compound  space group  functional  enthalpy of mixing ΔH_mix with respect to pure Im-3m vanadium and Im-3m tungsten [meV/atom]
V3W  #225  PET-OMat-S (machine-learned potential)  -42.84